Relaxed structures from a DFT study of an O vacancy near the interface of orthorhombic Hf0.5Zr0.5O2(100) on amorphous SiO2

They can include metastable forms and reference structures, such as a clean host or a free molecule. Learned potentials proposed many of the starting structures, and made any amorphous part.

A reaction's end (H2Hf25O173Si37Zr25, charge +2), relaxed in r2SCAN:
262
Lattice="11.3069 0 0 0.0483 11.343 0 0 0 25.8547" pbc="T T T"
O 11.152 10.323 0.012
O 6.709 1.095 0.159
O 2.837 6.043 0.184
O 4.93 7.663 0.184
O 9.279 1.919 0.295
O 0.285 6.793 0.321
O 7.239 8.856 0.258
O 4.85 4.135 0.435
O 2.422 10.943 0.354
Zr 2.423 1.871 0.929
Zr 9.084 4.139 0.944
Hf 1.045 4.974 0.876
Hf 3.542 9.31 0.977
Zr 11.257 8.647 1.143
Zr 4.621 5.882 1.276
Zr 6.818 10.716 1.253
Hf 10.459 0.652 1.419
Hf 5.903 2.793 1.366
Hf 8.213 7.43 1.413
O 8.79 10.763 1.737
O 4.241 1.613 1.788
O 10.892 3.717 1.828
O 1.836 8.484 1.842
O 6.545 6.264 1.936
O 2.018 3.456 2.431
O 5.322 10.121 2.408
O 0.925 1.134 2.464
O 7.676 3.36 2.451
O 9.905 7.962 2.549
O 8.863 5.643 2.609
O 4.172 7.948 2.596
O 6.485 1.052 2.746
O 3.259 5.628 2.719
O 11.043 10.272 2.659
O 0.695 6.144 2.928
O 5.288 4.017 3.048
O 7.484 8.708 2.981
O 3.004 10.752 3.043
O 9.773 1.64 3.12
Zr 2.397 7.398 3.522
Zr 4.593 0.526 3.61
Zr 0.247 2.883 3.612
Zr 7.028 5.137 3.659
Zr 9.274 9.762 3.683
Hf 5.64 8.618 3.943
Hf 7.935 1.841 4.024
Hf 3.408 4.068 4.002
Hf 10.319 6.318 3.987
Hf 1.247 10.927 3.967
O 3.48 2.001 4.47
O 10.297 4.273 4.528
O 1.208 8.813 4.47
O 8.087 11.131 4.531
O 5.805 6.555 4.622
O 0.5 1.319 5.043
O 9.602 8.148 5.042
O 5.077 10.345 5.04
O 7.27 3.589 5.096
O 2.649 5.862 5.121
O 3.84 8.152 5.147
O 1.66 3.581 5.246
O 6.168 1.313 5.343
O 8.406 5.883 5.27
O 10.717 10.421 5.257
O 4.659 4.309 5.731
O 0.125 6.537 5.741
O 6.965 8.812 5.675
O 2.455 11.092 5.728
O 9.151 2.047 5.78
Zr 4.297 6.398 6.145
Zr 2.293 1.824 6.298
Zr 9.07 4.099 6.303
Zr 0.129 8.675 6.253
Zr 6.862 10.906 6.292
Hf 8.296 7.556 6.528
Hf 10.369 0.647 6.61
Hf 3.661 9.716 6.604
Hf 5.833 2.883 6.675
Hf 1.277 5.139 6.689
H 6.41 6.102 6.878
O 1.974 8.529 7.108
O 4.126 1.767 7.214
O 10.877 4.028 7.219
O 8.695 10.811 7.158
H 6.16 6.56 7.442
O 0.823 1.145 7.621
O 9.964 7.965 7.642
O 3.091 5.653 7.685
O 4.355 7.927 7.743
O 5.413 10.245 7.678
O 7.617 3.455 7.766
O 11.058 10.233 7.822
O 8.562 5.81 7.859
O 6.527 1.179 7.987
O 1.951 3.402 7.954
O 7.528 8.545 8.262
O 9.765 1.726 8.438
O 5.244 4.022 8.4
O 0.735 6.269 8.379
O 3.07 10.802 8.373
Zr 2.522 7.438 8.876
Zr 9.235 9.738 8.897
Zr 4.761 0.635 8.999
Zr 0.168 2.871 8.998
Zr 6.975 5.074 9.125
Hf 10.183 6.395 9.194
Hf 1.226 10.836 9.162
Hf 3.411 4.029 9.348
Hf 5.733 8.727 9.274
Hf 7.96 1.869 9.386
O 5.771 6.605 9.544
O 1.22 8.773 9.628
O 10.264 4.337 9.824
O 8.242 11.24 9.93
O 3.533 1.98 9.988
O 0.616 1.208 10.156
O 2.741 5.814 10.249
O 9.609 8.132 10.216
O 5.145 10.45 10.289
O 3.93 8.175 10.445
O 10.713 10.37 10.376
O 7.334 3.641 10.502
O 8.442 5.931 10.48
O 1.608 3.547 10.646
O 6.187 1.435 10.661
O 7.048 8.937 10.896
O 4.727 4.312 11.015
O 11.306 6.527 11.017
O 2.275 10.845 11.123
O 9.204 2.175 11.18
Zr 4.459 6.4 11.427
Zr 0.165 8.646 11.45
Zr 2.205 1.552 11.55
Zr 9.088 4.254 11.595
Hf 10.082 0.404 11.724
Zr 6.765 10.939 11.713
Hf 8.267 7.562 11.849
Hf 1.262 5.28 11.876
O 6.394 6.405 12.111
Hf 5.912 3.023 12.181
O 1.891 8.195 12.223
Hf 3.39 9.517 12.309
O 10.911 3.989 12.548
O 8.513 11.078 12.567
O 0.325 1.478 12.671
O 3.062 5.804 12.839
O 9.918 8.186 12.88
O 3.533 0.999 12.96
O 8.785 5.822 13.042
O 11.036 10.309 12.966
O 4.627 7.783 13.119
O 5.198 10.381 13.119
O 6.137 1.254 13.188
O 1.93 3.292 13.294
O 7.461 3.823 13.264
Si 0.325 2.875 13.469
Si 6.11 7.272 13.537
O 7.293 8.325 13.496
O 4.55 3.432 13.595
Si 4.83 0.494 13.823
O 0.849 5.878 13.78
Si 10.376 9.26 14.041
O 2.702 9.875 14.131
Si 7.803 5.177 14.192
Si 2.33 6.135 14.337
Si 3.186 3.512 14.428
O 6.464 6.059 14.588
O 0.351 8.668 14.806
O 11.053 2.694 14.91
O 9.24 9.584 15.138
O 2.922 4.898 15.2
O 2.618 7.466 15.171
Si 1.911 8.931 15.174
O 4.765 0.657 15.438
O 2.869 2.336 15.49
O 8.657 4.993 15.534
O 0.375 0.278 15.976
Si 11.067 1.745 16.229
Si 4.106 1.82 16.402
O 5.05 3.151 16.544
O 9.538 7.342 16.456
O 9.51 1.546 16.607
Si 9.241 8.932 16.649
O 1.831 9.555 16.677
Si 9.417 5.761 16.764
O 10.804 4.974 17.049
Si 0.587 10.482 17.149
O 0.549 2.6 17.348
O 7.494 3.066 17.3
O 7.82 9.145 17.443
O 10.499 9.659 17.391
Si 6.043 3.581 17.757
O 3.675 1.384 17.9
Si 8.681 2.149 17.857
Si 11.073 3.784 18.137
O 6.114 5.157 18.151
O 8.659 5.573 18.158
O 0.914 11.298 18.505
O 8.033 0.929 18.678
O 9.718 3.07 18.708
Si 7.089 8.915 18.91
Si 7.343 5.808 19.031
O 5.566 2.747 19.054
O 5.471 9.065 19.181
O 7.313 7.38 19.316
Si 4.261 1.846 19.363
O 0.644 4.314 19.354
O 1.235 6.899 19.692
O 7.801 9.953 19.926
Si 8.444 0.065 19.977
Si 0.318 10.951 19.969
O 10.075 11.28 20.036
O 0.528 9.374 20.121
O 4.728 0.537 20.159
O 3.291 2.663 20.392
O 7.475 5.055 20.447
Si 1.133 5.433 20.376
O 3.071 8.716 20.38
Si 1.538 8.229 20.575
Si 4.677 8.783 20.591
O 2.604 5.106 20.929
O 0.991 0.46 21.12
O 5.066 4.393 21.177
O 8 0.887 21.273
O 5.174 7.427 21.336
Si 3.562 3.922 21.41
Si 4.689 0.144 21.732
Si 6.564 4.611 21.7
O 0.156 5.515 21.674
O 5.033 9.912 21.705
O 1.104 7.919 22.116
O 7.169 3.241 22.28
O 3.264 0.43 22.385
Si 7.233 1.646 22.433
Si 1.691 0.669 22.539
O 5.762 1.001 22.585
Si 0.436 6.616 22.83
O 6.473 5.756 22.851
Si 5.447 7.011 22.877
O 3.392 3.688 23.018
O 1.398 2.147 23.141
O 4.064 6.682 23.649
O 10.378 6.798 23.678
O 6.168 8.215 23.726
O 1.208 10.947 23.658
O 8.098 1.412 23.794
O 1.573 6.184 23.894
Si 2.515 2.868 24.101
Si 2.8 6.942 24.648
O 3.314 1.765 24.966
O 2.631 8.48 25.139
Si 5.879 8.689 25.219
Si 1.115 11.141 25.237
Si 7.907 1.93 25.278
Si 10.146 6.47 25.257
O 1.861 3.608 25.456
O 10.636 4.808 25.497
O 5.198 10.115 25.609
O 7.409 3.43 25.656
O 0.583 1.267 25.784
O 8.604 5.928 25.842
O 9.644 8.023 25.846

A reaction's end (H2Hf25O173Si37Zr25, charge +2), relaxed in r2SCAN:
262
Lattice="11.3069 0 0 0.0483 11.343 0 0 0 25.8547" pbc="T T T"
O 9.655 8 0.004
O 11.149 10.296 0.023
O 6.724 1.062 0.134
O 2.83 6.018 0.158
O 4.898 7.658 0.196
O 9.289 1.887 0.279
O 0.287 6.761 0.337
O 7.228 8.826 0.271
O 4.84 4.103 0.379
O 2.412 10.922 0.365
Zr 2.418 1.842 0.93
Zr 9.089 4.108 0.914
Hf 1.059 4.941 0.862
Hf 3.534 9.297 1.008
Zr 4.605 5.842 1.239
Zr 11.285 8.623 1.155
Hf 5.888 2.751 1.299
Zr 6.82 10.697 1.255
Hf 10.452 0.617 1.43
Hf 8.225 7.407 1.411
O 4.242 1.572 1.764
O 10.881 3.738 1.845
O 6.553 6.205 1.831
O 8.785 10.735 1.754
O 1.85 8.447 1.876
O 7.661 3.325 2.382
O 2.012 3.438 2.419
O 5.339 10.103 2.426
O 0.916 1.121 2.474
O 8.847 5.637 2.647
O 4.183 7.945 2.629
O 9.932 7.933 2.555
O 6.478 1.038 2.727
O 3.249 5.615 2.694
O 11.038 10.248 2.678
O 0.729 6.131 2.949
O 5.264 3.992 2.974
O 7.496 8.649 2.994
O 3.004 10.737 3.034
O 9.773 1.65 3.105
Zr 6.977 5.069 3.54
Zr 4.595 0.515 3.614
Zr 0.249 2.869 3.606
Zr 2.455 7.377 3.586
Zr 9.272 9.7 3.715
Hf 7.926 1.812 3.996
Hf 3.409 4.085 4.013
Hf 10.384 6.302 3.96
Hf 5.657 8.605 3.961
Hf 1.253 10.902 3.977
O 3.488 2.005 4.454
O 10.259 4.293 4.539
O 5.797 6.512 4.52
O 1.234 8.799 4.487
O 8.088 11.1 4.519
O 0.495 1.3 5.043
O 7.291 3.55 5.032
O 5.074 10.347 5.044
O 2.746 5.849 5.147
O 9.557 8.055 5.072
O 1.657 3.586 5.221
O 3.908 8.116 5.217
O 6.177 1.3 5.331
O 10.714 10.374 5.274
O 8.193 5.822 5.368
O 4.695 4.287 5.708
O 0.163 6.523 5.727
O 6.949 8.807 5.702
O 2.468 11.095 5.723
O 9.163 1.997 5.763
H 7.322 5.696 5.821
Zr 4.476 6.389 6.236
Zr 2.31 1.822 6.292
Zr 9.15 3.969 6.34
Zr 0.13 8.64 6.27
Zr 6.868 10.913 6.3
Hf 10.4 0.619 6.626
Hf 3.675 9.716 6.619
Hf 5.85 2.886 6.657
Hf 1.36 5.155 6.686
Hf 8.237 7.589 6.669
H 6.442 6.254 7.061
O 1.968 8.557 7.122
O 4.144 1.757 7.192
O 10.954 4.003 7.187
O 8.704 10.809 7.17
O 0.846 1.154 7.62
O 7.618 3.476 7.717
O 3.148 5.675 7.702
O 9.968 8.003 7.679
O 5.431 10.255 7.684
O 4.34 7.969 7.803
O 11.073 10.253 7.841
O 1.999 3.417 7.94
O 8.686 5.799 7.866
O 6.551 1.188 7.982
O 7.543 8.588 8.329
O 9.77 1.789 8.402
O 5.254 4.012 8.398
O 0.761 6.282 8.357
O 3.089 10.818 8.379
Zr 2.534 7.457 8.893
Zr 9.265 9.782 8.937
Zr 4.775 0.662 8.994
Zr 0.205 2.896 8.994
Zr 6.973 5.184 9.015
Hf 10.221 6.432 9.215
Hf 1.252 10.847 9.176
Hf 5.717 8.743 9.304
Hf 7.96 1.929 9.382
Hf 3.439 4.057 9.362
O 5.744 6.627 9.607
O 1.224 8.786 9.644
O 10.3 4.369 9.813
O 3.543 1.993 9.99
O 8.295 11.298 9.964
O 0.634 1.232 10.14
O 9.624 8.174 10.243
O 2.747 5.844 10.262
O 5.158 10.487 10.288
O 7.33 3.714 10.431
O 10.738 10.404 10.393
O 8.441 5.985 10.451
O 3.928 8.214 10.492
O 6.206 1.475 10.649
O 1.619 3.568 10.637
O 7.047 8.974 10.925
O 4.705 4.328 11.036
O 11.326 6.559 11.03
O 2.276 10.859 11.133
O 9.191 2.22 11.166
Zr 2.207 1.573 11.55
Zr 4.467 6.427 11.452
Zr 0.173 8.682 11.476
Zr 9.076 4.298 11.556
Hf 10.052 0.436 11.721
Zr 6.767 10.976 11.72
Hf 1.266 5.296 11.883
Hf 8.267 7.59 11.86
O 6.4 6.428 12.136
Hf 5.918 3.061 12.159
O 1.891 8.227 12.258
Hf 3.392 9.542 12.34
O 10.903 4.016 12.532
O 0.314 1.506 12.647
O 8.503 11.122 12.599
O 3.057 5.827 12.853
O 9.922 8.211 12.893
O 3.518 0.996 12.968
O 8.794 5.844 13.03
O 11.02 10.346 12.975
O 5.21 10.404 13.126
O 6.123 1.286 13.171
O 7.469 3.848 13.24
O 4.633 7.8 13.156
O 1.928 3.308 13.282
Si 0.316 2.901 13.449
O 7.304 8.34 13.521
O 4.55 3.441 13.588
Si 6.12 7.289 13.563
Si 4.83 0.52 13.822
O 0.842 5.886 13.79
Si 10.37 9.292 14.051
Si 7.818 5.192 14.182
O 2.712 9.889 14.168
Si 3.186 3.525 14.419
Si 2.321 6.147 14.351
O 6.483 6.068 14.604
O 0.347 8.703 14.816
O 11.061 2.711 14.895
O 9.231 9.606 15.146
O 2.921 4.906 15.202
O 2.6 7.474 15.196
Si 1.906 8.945 15.198
O 4.773 0.678 15.438
O 2.867 2.347 15.48
O 8.679 4.995 15.519
O 0.369 0.287 15.972
Si 11.071 1.762 16.211
Si 4.099 1.834 16.398
O 9.534 7.351 16.456
O 9.512 1.575 16.58
O 5.042 3.162 16.554
Si 9.23 8.941 16.648
O 1.816 9.565 16.702
Si 9.418 5.769 16.759
O 10.807 4.992 17.057
Si 0.567 10.498 17.153
O 0.554 2.614 17.332
O 7.49 3.068 17.308
O 7.804 9.142 17.437
O 10.479 9.675 17.398
Si 8.69 2.154 17.844
Si 6.039 3.577 17.768
O 3.661 1.389 17.893
Si 11.079 3.791 18.132
O 8.646 5.572 18.145
O 6.103 5.149 18.173
O 0.878 11.327 18.506
O 8.067 0.909 18.647
O 9.725 3.072 18.701
Si 7.081 8.911 18.905
Si 7.341 5.806 19.034
O 5.566 2.725 19.058
O 5.463 9.059 19.178
O 7.31 7.379 19.317
Si 4.25 1.836 19.358
O 0.656 4.312 19.35
O 1.265 6.894 19.691
O 7.795 9.951 19.916
Si 8.441 0.06 19.965
Si 0.309 10.944 19.971
O 0.533 9.365 20.086
O 10.067 11.264 20.086
O 4.698 0.518 20.151
O 3.288 2.655 20.394
Si 1.142 5.429 20.375
O 3.073 8.733 20.403
O 7.478 5.06 20.455
Si 1.541 8.231 20.569
Si 4.681 8.786 20.595
O 2.604 5.094 20.948
O 1 0.435 21.123
O 7.962 0.907 21.231
O 5.072 4.376 21.18
O 5.173 7.425 21.338
Si 3.567 3.909 21.415
Si 4.688 0.138 21.728
Si 6.567 4.611 21.706
O 0.148 5.523 21.66
O 5.064 9.912 21.705
O 1.084 7.93 22.107
O 7.185 3.25 22.296
O 3.264 0.393 22.399
Si 7.226 1.651 22.417
Si 1.692 0.641 22.544
O 5.745 1.027 22.569
Si 0.424 6.622 22.818
O 6.462 5.754 22.858
Si 5.439 7.012 22.879
O 3.401 3.666 23.023
O 1.405 2.123 23.141
O 4.051 6.694 23.646
O 10.373 6.793 23.68
O 6.158 8.207 23.74
O 1.199 10.926 23.664
O 8.104 1.375 23.764
O 1.561 6.189 23.88
Si 2.524 2.84 24.098
Si 2.783 6.945 24.642
O 3.316 1.736 24.968
Si 7.924 1.896 25.248
O 2.597 8.472 25.161
Si 5.864 8.672 25.234
Si 1.108 11.116 25.243
Si 10.159 6.45 25.257
O 1.862 3.579 25.449
O 10.65 4.779 25.477
O 7.421 3.399 25.605
O 5.192 10.102 25.628
O 0.576 1.241 25.793
O 8.624 5.902 25.844

A reaction's end (H2Hf25O173Si37Zr25, charge +2), relaxed in r2SCAN:
262
Lattice="11.3069 0 0 0.0483 11.343 0 0 0 25.8547" pbc="T T T"
O 11.154 10.322 0.012
O 6.71 1.094 0.16
O 2.839 6.042 0.185
O 4.934 7.662 0.185
O 9.28 1.919 0.296
O 0.287 6.793 0.322
O 7.241 8.856 0.257
O 4.851 4.134 0.435
O 2.424 10.942 0.354
Zr 2.424 1.87 0.929
Zr 9.085 4.14 0.945
Hf 1.047 4.973 0.877
Hf 3.544 9.309 0.976
Zr 11.258 8.647 1.143
Zr 4.623 5.881 1.277
Zr 6.819 10.715 1.254
Hf 10.46 0.652 1.419
Hf 5.904 2.793 1.367
Hf 8.213 7.43 1.413
O 8.79 10.763 1.737
O 4.242 1.613 1.789
O 10.893 3.717 1.829
O 1.838 8.484 1.842
O 6.546 6.265 1.938
O 2.019 3.456 2.432
O 5.322 10.121 2.407
O 0.926 1.135 2.465
O 7.677 3.361 2.453
O 9.906 7.962 2.549
O 8.864 5.644 2.61
O 4.173 7.948 2.596
O 6.486 1.051 2.746
O 3.259 5.628 2.719
O 11.044 10.272 2.659
O 0.696 6.144 2.928
O 5.288 4.019 3.047
O 7.484 8.71 2.98
O 3.004 10.753 3.045
O 9.774 1.64 3.12
Zr 2.398 7.399 3.522
Zr 4.593 0.525 3.611
Zr 0.247 2.883 3.613
Zr 7.03 5.136 3.659
Zr 9.275 9.762 3.683
Hf 5.641 8.618 3.943
Hf 7.936 1.841 4.025
Hf 3.409 4.068 4.002
Hf 10.32 6.318 3.988
Hf 1.247 10.928 3.968
O 3.481 2.001 4.47
O 10.298 4.273 4.529
O 1.209 8.814 4.47
O 8.088 11.131 4.532
O 5.805 6.554 4.623
O 0.5 1.319 5.044
O 9.604 8.148 5.042
O 5.079 10.345 5.04
O 7.27 3.588 5.096
O 2.65 5.862 5.121
O 3.841 8.152 5.147
O 1.66 3.582 5.246
O 6.169 1.312 5.343
O 8.407 5.883 5.271
O 10.718 10.421 5.258
O 4.66 4.308 5.732
O 0.125 6.537 5.742
O 6.965 8.811 5.675
O 2.456 11.092 5.729
O 9.152 2.046 5.781
Zr 4.298 6.399 6.146
Zr 2.294 1.824 6.298
Zr 9.07 4.099 6.304
Zr 0.13 8.675 6.253
Zr 6.862 10.906 6.292
Hf 8.298 7.556 6.529
Hf 10.369 0.646 6.611
Hf 3.661 9.716 6.604
Hf 5.833 2.883 6.675
Hf 1.278 5.14 6.69
H 6.413 6.101 6.871
O 1.974 8.528 7.109
O 4.126 1.766 7.214
O 10.878 4.028 7.22
O 8.696 10.81 7.158
H 6.166 6.56 7.436
O 0.824 1.145 7.622
O 9.966 7.965 7.643
O 3.092 5.653 7.686
O 4.355 7.927 7.744
O 5.414 10.244 7.678
O 7.617 3.454 7.767
O 11.059 10.232 7.822
O 8.563 5.81 7.86
O 6.527 1.178 7.987
O 1.952 3.402 7.954
O 7.529 8.544 8.262
O 9.766 1.725 8.439
O 5.244 4.021 8.4
O 0.736 6.269 8.38
O 3.071 10.801 8.374
Zr 2.523 7.438 8.877
Zr 9.236 9.737 8.897
Zr 4.761 0.635 8.999
Zr 0.169 2.87 8.998
Zr 6.976 5.073 9.126
Hf 10.184 6.394 9.195
Hf 1.226 10.836 9.163
Hf 3.411 4.029 9.349
Hf 5.734 8.727 9.274
Hf 7.96 1.868 9.386
O 5.772 6.604 9.543
O 1.22 8.772 9.628
O 10.265 4.335 9.824
O 8.24 11.239 9.928
O 3.532 1.979 9.988
O 0.615 1.208 10.158
O 9.61 8.13 10.217
O 2.741 5.814 10.25
O 5.145 10.45 10.29
O 3.931 8.174 10.445
O 10.713 10.369 10.376
O 7.335 3.641 10.503
O 8.442 5.93 10.48
O 1.608 3.546 10.648
O 6.187 1.435 10.662
O 7.048 8.935 10.897
O 4.729 4.312 11.015
O 11.306 6.525 11.018
O 2.274 10.844 11.124
O 9.204 2.173 11.181
Zr 4.459 6.399 11.427
Zr 0.166 8.645 11.451
Zr 2.205 1.552 11.552
Zr 9.089 4.253 11.595
Hf 10.084 0.403 11.725
Zr 6.765 10.939 11.713
Hf 8.267 7.561 11.85
Hf 1.262 5.279 11.877
O 6.394 6.405 12.111
Hf 5.913 3.022 12.182
O 1.893 8.193 12.221
Hf 3.391 9.517 12.309
O 10.91 3.987 12.551
O 8.514 11.076 12.566
O 0.326 1.477 12.672
O 3.063 5.801 12.84
O 9.918 8.185 12.88
O 3.534 0.996 12.96
O 8.784 5.821 13.042
O 11.038 10.307 12.965
O 4.627 7.782 13.119
O 5.199 10.38 13.119
O 6.138 1.252 13.189
O 1.929 3.29 13.296
O 7.462 3.821 13.264
Si 0.325 2.873 13.472
Si 6.11 7.27 13.537
O 7.293 8.323 13.498
O 4.549 3.429 13.594
Si 4.831 0.493 13.823
O 0.85 5.877 13.782
Si 10.378 9.259 14.042
O 2.702 9.873 14.13
Si 7.803 5.175 14.192
Si 2.331 6.133 14.338
Si 3.186 3.51 14.429
O 6.462 6.056 14.587
O 0.354 8.665 14.805
O 11.051 2.69 14.912
O 9.244 9.587 15.14
O 2.924 4.896 15.201
O 2.621 7.464 15.171
Si 1.913 8.928 15.173
O 4.766 0.656 15.439
O 2.869 2.334 15.49
O 8.657 4.993 15.534
O 0.377 0.277 15.98
Si 11.066 1.743 16.232
Si 4.107 1.819 16.401
O 5.051 3.151 16.54
O 9.541 7.342 16.453
O 9.51 1.542 16.614
Si 9.245 8.932 16.649
O 1.835 9.552 16.675
Si 9.418 5.762 16.761
O 10.805 4.974 17.046
Si 0.592 10.479 17.151
O 7.495 3.07 17.297
O 0.547 2.599 17.351
O 7.823 9.145 17.442
O 10.503 9.656 17.393
Si 6.043 3.585 17.752
O 3.677 1.384 17.9
Si 8.679 2.151 17.86
Si 11.072 3.786 18.138
O 6.115 5.161 18.144
O 8.66 5.577 18.156
O 0.929 11.288 18.508
O 8.022 0.939 18.685
O 9.716 3.074 18.709
Si 7.09 8.916 18.909
Si 7.343 5.81 19.026
O 5.564 2.755 19.052
O 5.473 9.069 19.182
O 7.311 7.381 19.315
Si 4.262 1.849 19.362
O 0.645 4.319 19.352
O 1.237 6.904 19.694
O 7.807 9.953 19.923
Si 8.445 0.067 19.976
Si 0.319 10.951 19.969
O 10.076 11.29 20.016
O 0.52 9.375 20.136
O 4.735 0.543 20.159
O 3.29 2.663 20.391
O 7.472 5.055 20.441
Si 1.135 5.436 20.375
O 3.07 8.723 20.378
Si 1.539 8.232 20.579
Si 4.677 8.787 20.591
O 2.606 5.108 20.927
O 0.985 0.463 21.122
O 5.066 4.39 21.18
O 8.008 0.878 21.281
O 5.171 7.429 21.336
Si 3.561 3.922 21.41
Si 4.691 0.148 21.731
Si 6.566 4.611 21.696
O 0.159 5.516 21.674
O 5.034 9.915 21.705
O 1.113 7.916 22.121
O 7.175 3.241 22.273
O 3.264 0.436 22.378
Si 7.236 1.646 22.433
Si 1.69 0.67 22.538
O 5.763 1.004 22.586
O 6.477 5.757 22.847
Si 0.44 6.614 22.832
Si 5.448 7.011 22.875
O 3.389 3.688 23.018
O 1.396 2.147 23.143
O 4.068 6.678 23.65
O 10.381 6.798 23.679
O 6.169 8.214 23.725
O 1.213 10.947 23.659
O 8.099 1.415 23.795
O 1.576 6.179 23.895
Si 2.514 2.868 24.102
Si 2.803 6.939 24.648
O 3.314 1.764 24.965
O 2.635 8.478 25.138
Si 5.882 8.687 25.218
Si 1.117 11.141 25.237
Si 7.908 1.931 25.28
Si 10.148 6.47 25.258
O 1.862 3.607 25.458
O 10.637 4.808 25.498
O 5.2 10.114 25.609
O 7.41 3.431 25.657
O 0.584 1.266 25.784
O 8.606 5.928 25.843
O 9.646 8.022 25.846
